DFT results

bare W(110) slab, surface W atom (bonded to 10 W, and to Mo and Cl of the adsorbate; level with the adsorbate-free surface's top heavy atom; one of 2 alike) beside the adsorbed product of the step MoOCl4 → MoOCl3* + Cl*, coverage 0.88 per nm² by r2SCAN on r2SCAN+rVV10 geometries (remark: not fully relaxed in its magnetic state; the product may have lower forms) => Bader charge of W (ground state) 0.19 e, Bader charge of W (with the core hole, counting its charge) -0.41 e, range of the initial-state W 4f7/2 shifts over the like atoms (highest less lowest) 0.14 eV